Calculated properties

LAK on r2SCAN geometries predicts that O-doped 4H-SiC (P6₃mc, 1.56% of Si sites substituted, 7.6×10²⁰ cm⁻³) (periodic array of neutral dopants, hexagonal site beside 4 C, at the undoped r2SCAN lattice, site symmetry m, no SOC) (remark: not checked against measurements; another form is close in energy, and other methods may prefer it) has a calculated second-lowest majority-spin impurity band in the forbidden gap, mean energy relative to the valence band edge of 0.49 eV, a calculated lower band edge of the next-to-lowest majority-spin impurity band in the gap, above E_V of 0.43 eV, a calculated top of the second-lowest in-gap impurity band (majority spin) vs. VBM of 0.60 eV, an occupation of the second-lowest majority-spin in-gap impurity band of 100 %, a second-lowest majority-spin in-gap impurity-band weight on O of 23 % and a projected weight on the oxygen dopant's neighbours of the second-lowest majority-spin impurity band in the band gap of 43 %.
r2SCAN meta-GGA predicts that the V_O–Ge_Y pair in bixbyite Y2O3 (charge state +1, at the Y site coordinated by 6 O at 2.25–2.33 Å) (remark: such values missed their lab check, which had only other elements) has an yttrium 3d initial-state core-level shift (CLS) in binding energy with respect to the pristine crystal, for the one atom with the lower value among 2 inequivalent types 2.9 Å from the center of the defect of 0.33 eV, an initial-state ΔE_B(Y 3d) w.r.t. perfect crystal (one atom at r = 2.9 Å from defect center, higher-valued of 2 site types at this r) of 0.44 eV, an initial-state Y 3d core-level binding energy shift relative to the pristine crystal for an atom 3.1 Å from the defect center of 0.60 eV and an initial-state Y 3d core-level binding energy shift relative to the pristine crystal for an atom 3.9 Å from the defect center of 0.09 eV.
r2SCAN on r2SCAN+rVV10 geometries gives a C atom (bonded to 2 O and C, and to Ta of the surface) of intact adsorbed CF3COOH on distorted form of the adsorbate-free c-TaN(100) surface (adsorbed at an areal density of 0.65/nm²) (remark: the thin slab distorts; the surface is metastable, as it has a lower form) an initial-state Bader charge of C (no core hole) of 0.71 e, a C Bader charge (core-hole state, incl. hole charge) of -0.06 e and a ΔN_Bader of the adsorbate (core-hole state minus ground state, overestimates charge transfer) of 0.59.
LAK on r2SCAN geometries gives an O atom (bonded to 3 Ga; 2.96 Å from the defect) at an O vacancy holding two H (charge +2; as one H on metal and a hydroxyl; the missing O was bonded to 3 Ga; nearest metals Ga at 1.8 Å, Ga at 1.9 Å, Ga at 2.3 Å, Ga at 3.0 Å and Ga at 3.7 Å) in non-crystalline Ga2O3 (remark: such values missed their lab check; a learned potential made the glass) a nuclear quadrupole coupling constant C_Q of ¹⁷O of 5.95 MHz.
DFT (PBEsol) predicts that AlN in the NaCl (B1) structure containing 16.7% calcium and 16.7% tin on the metal sites (zero stress, one Al32Ca8Sn8N48 special quasirandom structure (SQS)) (remark: the same calculation in r2SCAN+rVV10 missed its lab check) has an energy relative to the wurtzite phase of 256.7 meV per formula unit.
CCSD(T)//ωB97X-D3(BJ) predicts that the gas-phase dissociative electron attachment e⁻ + TiCp(OH)2 → TiCp(OH) + OH⁻ (remark: not checked against measurements) has a reaction threshold energy from thermochemistry at 0 K of 3.21 eV.
LAK with a full core hole on r2SCAN geometries predicts that an O atom (neighbours Zn at 2.01 Å (which has 4 O), Zn at 2.02 Å (4 O), In at 2.17 Å (5 O), In at 2.36 Å (5 O); 2.58 Å from the defect) at an O vacancy (charge +2; the missing O was bonded to 2 In and 2 Zn; nearest metals In at 2.4 Å, In at 2.5 Å, Zn at 2.5 Å, Zn at 2.9 Å and Zn at 2.9 Å) in amorphous In-Zn oxide (In:Zn = 1:3) (1 eV broadening, energy scale calibrated to ZnO's measured peak) (remark: such values missed their lab check; a learned potential made the glass) has a rising-edge energy at 0.25 Mb in the O K-edge absorption spectrum of 531.46 eV, an O K-edge XAS intensity-weighted average energy (IWAE, 528–548 eV) of 537.98 eV, an O K-edge XAS peak position (1st of 3 peaks) of 534.2 eV, a photon energy of O K-edge absorption peak 2 of 3 of 537.4 eV and an energy of the 3rd of 3 peaks in the O K-edge XAS spectrum of 544.2 eV.
ωB97M-V/SMD//B3LYP-D4 with no outer waters gives the aqueous conversion of [As(H2PO4)2(OH)4]⁻ (octahedral, singlet, ligand bound by 2 phosphoryl O, protonated at phosphoryl O ×4) to [As(HPO4)(H2PO4)(OH)3]⁻ (trigonal bipyramidal, singlet, ligand bound by 2 phosphoryl O, protonated at phosphoryl O ×3) (balanced by liquid water; ligand, in any protonation state: phosphate) (remark: not checked against measurements) a change in standard Gibbs free energy at 25 °C of 15.6 kJ/mol.